Calculated properties

Within PBEsol, a neutral Ca vacancy in intermetallic CaAg<sub>2</sub>Zn<sub>3</sub> [P6/mmm] (Ca-rich) is found to have an energy of formation of 2.74 eV.
A neutral Mn vacancy in magnesium manganese iridium boride (Mg<sub>2</sub>MnIr<sub>5</sub>B<sub>2</sub>) [P4/mbm] (Mn-rich) was studied in r2SCAN, where its energy of formation equals 2.69 eV.
Within r2SCAN+U, a neutral Mn vacancy in copper manganese oxide (Cu<sub>7</sub>Mn<sub>11</sub>O<sub>24</sub>) [P1] (Mn-rich) is found to have an energy of formation of 3.83 eV.
Within r2SCAN, a neutral Ga vacancy in indium gallium nitride (InGa<sub>2</sub>N<sub>3</sub>) [Cmc2<sub>1</sub>] (Ga-rich) is found to have an energy of formation of 7.56 eV.
A neutral N vacancy in Ba4TiN4 [P-1] (N-rich) was studied in r2SCAN, where its energy of formation equals 2.54 eV.
A neutral Ge vacancy in Ge<sub>2</sub>Te<sub>3</sub> [P-1] (Ge-rich) was studied in r2SCAN+rVV10, where its energy of formation equals 1.09 eV.
Within HSE06, a neutral O vacancy in NaGaO2 [R-3m] (O-rich) is found to have an energy of formation of 5.54 eV.
A neutral N vacancy in barium titanium nitride (Ba<sub>5</sub>Ti<sub>2</sub>N<sub>6</sub>) [P-1] (N-rich) was studied in r2SCAN, where its energy of formation equals 3.32 eV.
Within r2SCAN, a neutral N vacancy in yttrium hafnium nitride (Y<sub>4</sub>HfN<sub>5</sub>) [I4] (N-rich) is found to have an energy of formation of 4.24 eV.
Within r2SCAN, a neutral In vacancy in Co3InSnS2 [R-3m] (In-rich) is found to have an energy of formation of 2.73 eV.
Within r2SCAN, a neutral O vacancy in RbEr(SeO<sub>3</sub>)Cl<sub>2</sub> [P2<sub>1</sub>/c] (O-rich) is found to have an energy of formation of 3.08 eV.
A neutral N vacancy in V<sub>5</sub>Si<sub>3</sub>N [P6<sub>3</sub>/mcm] (N-rich) was studied in r2SCAN, where its energy of formation equals 1.37 eV.
Within r2SCAN, a neutral O vacancy in strontium niobium oxide (Sr<sub>2</sub>Nb<sub>5</sub>O<sub>9</sub>) [P4/mmm] (O-rich) is found to have an energy of formation of 6.18 eV.
A neutral Al vacancy in Sc3Ag4Al4 [Immm] (Al-rich) was studied in r2SCAN, where its energy of formation equals 1.13 eV.
A neutral C vacancy in titanium vanadium carbide (Ti<sub>2</sub>V<sub>2</sub>C<sub>3</sub>) [R-3m] (C-rich) was studied in r2SCAN, where its energy of formation equals 1.68 eV.
A neutral Th vacancy in thorium palladium antimonide (Th<sub>2</sub>Pd<sub>2</sub>Sb) [P4/mbm] (Th-rich) was studied in r2SCAN, where its energy of formation equals 2.47 eV.
Within r2SCAN+rVV10, a neutral Zn vacancy in mercury zinc selenide (HgZn<sub>2</sub>Se<sub>3</sub>) [Cc] (Zn-rich) is found to have an energy of formation of 3.23 eV.
A neutral Se vacancy in nickel niobium selenide (NiNb<sub>4</sub>Se<sub>8</sub>) [P6<sub>3</sub>/mmc] (Se-rich) was studied in r2SCAN+rVV10, where its energy of formation equals 3.22 eV.
Within r2SCAN, a neutral S vacancy in Rb2Pd3S4 [Fddd] (S-rich) is found to have an energy of formation of 2.16 eV.
A neutral Se vacancy in gallium selenide (Ga<sub>2</sub>Se<sub>3</sub>) [P2<sub>1</sub>/m] (Se-rich) was studied in r2SCAN+D4, where its energy of formation equals 1.35 eV.
A neutral S vacancy in Y<sub>2</sub>GeS [R-3m] (S-rich) was studied in r2SCAN, where its energy of formation equals 5.16 eV.
A neutral O vacancy in bismuth gold oxide (BiAuO<sub>2</sub>) [P2<sub>1</sub>/m] (O-rich) was studied in r2SCAN, where its energy of formation equals 2.42 eV.
Within r2SCAN+U, a neutral Ni vacancy in NiSn(BO3)2 [R-3] (Ni-rich) is found to have an energy of formation of 6.73 eV.
A neutral S vacancy in lead scandium sulfide (PbSc<sub>2</sub>S<sub>4</sub>) [Pnma] (S-rich) was studied in r2SCAN, where its energy of formation equals 3.53 eV.
A neutral Bi vacancy in KSrCeBiO<sub>6</sub> [P-1] (Bi-rich) was studied in r2SCAN, where its energy of formation equals 8.05 eV.
A neutral Al vacancy in intermetallic Y<sub>2</sub>Ag<sub>5</sub>Al<sub>5</sub> [Pmmm] (Al-rich) was studied in r2SCAN, where its energy of formation equals 1.36 eV.
Within r2SCAN, a neutral Mg vacancy in rock salt MgSe (Mg-rich) is found to have an energy of formation of 4.87 eV.
Within PBEsol, a neutral Ti vacancy in titanium chromium germanide (Ti<sub>4</sub>Cr<sub>2</sub>Ge<sub>5</sub>) [Ibam] (Ti-rich) is found to have an energy of formation of 2.06 eV.
Within r2SCAN, a neutral Ni vacancy in magnesium nickel silicide (Mg<sub>3</sub>Ni<sub>4</sub>Si<sub>4</sub>) [Immm] (Ni-rich) is found to have an energy of formation of 2.10 eV.
A neutral La vacancy in La3IrGe2 [Pnma] (La-rich) was studied in r2SCAN, where its energy of formation equals 3.38 eV.
A neutral N vacancy in titanium niobium nitride (Ti<sub>3</sub>NbN<sub>2</sub>) [Cmcm] (N-rich) was studied in r2SCAN, where its energy of formation equals 4.01 eV.
Within r2SCAN, a neutral N vacancy in Mo3Al2N [P4132] (N-rich) is found to have an energy of formation of 1.29 eV.